Simulation summary

According to HSE06 ΔSCF on r²SCAN+rVV10 geometries, a B atom (bonded to 3 F, and to O of the surface) of intact adsorbed BF3 on OH-terminated m-ZrO2(-111) (4.5 bridging OH nm⁻²) (at a coverage of 0.75/nm²) (remark: its lab check passed, but had no case like this; a bond of the surface opens) has a core-level B 1s binding energy (from the vacuum level of the adsorbate-free surface, calibrated to one measured line) of 199.00 eV. At the r²SCAN ΔSCF on r²SCAN+rVV10 geometries level, a B atom (in BCl2; bonded to 2 Cl, and to O of the surface) of reacted BCl3 (split into BCl2HO (with OH from the slab, with no bond to the surface) and Cl (on Ge)) on OH/H-terminated Ge(100)-(2×1) (one of each per dimer, all OH on the same side of the dimer row) (at a coverage of 0.78/nm²) (remark: its lab check passed, but had no case like this; other products may be lower; less sure, as electrons probably drifted into a level that the hole pulls down) shows a core-level B 1s binding energy (from the vacuum level of the adsorbate-free surface, calibrated to one measured line) of 197.47 eV. According to r²SCAN ΔSCF on r²SCAN+rVV10 geometries, a B atom (in B2H5; bonded to 3 H and B, and to 3 Cu of the surface) of the adsorbed product of the step B2H6 → H* + B2H5* (B2H6 dissociates at its B-H bond) on uncovered (111) face of copper (at a coverage of 1.14/nm²) (remark: its lab check passed, but had no case like this; the product may have lower forms) has a core-level B 1s binding energy (from the Fermi level, calibrated to one measured line) of 189.56 eV. According to HSE06 ΔSCF on r²SCAN+rVV10 geometries, a B atom (bonded to 3 Cl, and to O of the surface) of intact adsorbed BCl3 on Si0.5Ge0.5(100), with OH on each dimer's Si and H on its Ge, on alternate sides of the row (coverage 0.82 per nm²) (remark: its lab check passed, but had no case like this; one random arrangement of the alloy) has a core-level B 1s binding energy (from the vacuum level of the adsorbate-free surface, calibrated to one measured line) of 197.79 eV. According to r²SCAN ΔSCF on r²SCAN+rVV10 geometries, a B atom (in BCl2; bonded to 2 Cl, and to 2 O of the surface) of the adsorbed product of the step O-H* + BCl3 → O-BCl2* + HCl on hydroxylated ZnO(10-10) surface of wurtzite with 3.0 terminal OH, 3.0 bridging OH and 3.0 H2O molecules per nm² (at a coverage of 0.75/nm²) (remark: its lab check passed, but had no case like this; the product may have lower forms) has a core-level B 1s binding energy (from the vacuum level of the adsorbate-free surface, calibrated to one measured line) of 197.64 eV. At the PBEsol ΔSCF on r²SCAN+rVV10 geometries level, a B atom (in BCl2; bonded to 2 Cl, and to 3 Ta of the surface) of the adsorbed product of the step BCl3 → BCl2* + Cl* on uncovered (110) face of tantalum (at a coverage of 0.81/nm²) (remark: its lab check passed, but had no case like this; the product may have lower forms) shows a core-level B 1s binding energy (from the Fermi level, calibrated to one measured line) of 189.89 eV. At the HSE06 ΔSCF level, an added B atom (bonded to 1 H at 1.39 Å and 3 Si at 2.06 to 2.07 Å; 3.9 Å into the Si from the interface) at B on Si's site with added H (charge 0; 3.5 Å into the Si from the interface) in a stack of SiO2/Si(001) (remark: atoms' shifts narrowly missed their lab check; one small model of the interface) shows a core-level B 1s binding energy (from the valence band maximum of Si, calibrated to one measured line) of 188.38 eV. At the PBEsol ΔSCF on r²SCAN+rVV10 geometries level, a B atom (in B2H6; bonded to 3 H, and to O of the surface) of reacted B2H6 (rearranged) on OH-terminated m-HfO2(001) (7.6 bridging OH nm⁻²) (at a coverage of 0.95/nm²) (remark: its lab check passed, but had no case like this; other products may be lower) shows a core-level B 1s binding energy (from the vacuum level of the adsorbate-free surface, calibrated to one measured line) of 195.08 eV.